{"formula": "W3Mn", "sg": "Pm-3n", "xc": "DFT (PBEsol)", "remark": "doubtful", "density of states within about 0.2 eV of the Fermi energy [states/eV per atom]": 1.017}
{"formula": "MnCo4Ni3", "sg": "P-4m2", "xc": "r2SCAN meta-GGA", "density of states within about 0.2 eV of the Fermi energy [states/eV per atom]": 0.670, "spin polarisation near the Fermi level [%]": -57.24, "maximum local spin moment [Bohr magnetons]": 3.492}
{"formula": "fcc potassium metal", "xc": "DFT (PBE)", "density of states within about 0.2 eV of the Fermi energy [states/eV per atom]": 0.776, "average vF [10⁵ m/s]": 8.015, "directionally averaged bare plasma frequency [eV]": 4.164, "direction-averaged ρλ [10⁻¹⁶ Ω m²]": 22.37, "measured": "K (Im-3m): plasma energy 3.94 eV (from optical plasma edge, core polarisation neglected)"}
{"formula": "CaYPS", "sg": "P4/mmm", "case": "-2.4% biaxial strain in the (100) plane", "xc": "DFT (PBE)", "density of states within about 0.2 eV of the Fermi energy [states/eV per atom]": 0.033}
{"formula": "rock-salt hafnium monocarbide", "case": "+1% (110) biaxial strain", "xc": "DFT (PBEsol)", "density of states within about 0.2 eV of the Fermi energy [states/eV per atom]": 0.144, "direction-averaged in-plane stress σip (positive for tension) [GPa]": 5.380}
{"formula": "cubic perovskite BaNbO3", "case": "under uniaxial strain of +0.75% in the [110] direction", "xc": "DFT (PBE)", "density of states within about 0.2 eV of the Fermi energy [states/eV per atom]": 0.259, "elastic strain energy [meV per atom]": 0.543, "σ_uniaxial (tensile > 0) [GPa]": 1.595}
{"formula": "Nb2S2SeTe", "sg": "P3m1", "xc": "rev-vdW-DF2", "density of states within about 0.2 eV of the Fermi energy [states/eV per atom]": 0.918}
{"formula": "Li3ZnSn", "sg": "R3m", "case": "+3.6% uniaxial strain along [0001]", "xc": "DFT (PBEsol)", "density of states within about 0.2 eV of the Fermi energy [states/eV per atom]": 0.216}
{"formula": "bcc tantalum metal", "xc": "MS2", "density of states within about 0.2 eV of the Fermi energy [states/eV per atom]": 1.294, "average vF [10⁵ m/s]": 6.167}
{"formula": "Zr5C2N3", "sg": "R-3m", "xc": "DFT (PBEsol)", "density of states within about 0.2 eV of the Fermi energy [states/eV per atom]": 0.238}
{"formula": "ZrNbC2", "sg": "Pmmn", "xc": "optB88-vdW", "density of states within about 0.2 eV of the Fermi energy [states/eV per atom]": 0.330}
{"formula": "Zr6PtZn", "sg": "Pm-3", "xc": "DFT (PBE)", "density of states within about 0.2 eV of the Fermi energy [states/eV per atom]": 1.264}
{"formula": "CeLaOs4", "sg": "F-43m", "xc": "LDA (VWN)", "remark": "doubtful", "density of states within about 0.2 eV of the Fermi energy [states/eV per atom]": 0.807}
{"formula": "Zr6MnTe2", "sg": "P-62m", "case": "(10-10)-plane biaxial strain: +3%, cell clamped out of plane", "xc": "DFT (PBE)", "density of states within about 0.2 eV of the Fermi energy [states/eV per atom]": 0.819, "spin polarisation near the Fermi level [%]": -11.63, "maximum local spin moment [Bohr magnetons]": 1.790, "elastic strain energy [meV per atom]": 26.48, "direction-averaged in-plane stress σip (positive for tension) [GPa]": 6.142}
{"formula": "LaFe2Si2", "sg": "I4/mmm", "xc": "WC", "density of states within about 0.2 eV of the Fermi energy [states/eV per atom]": 0.681}
{"formula": "TiTaSi4", "sg": "Amm2", "case": "+1.5% (001) biaxial strain", "xc": "DFT (PBE)", "density of states within about 0.2 eV of the Fermi energy [states/eV per atom]": 0.435}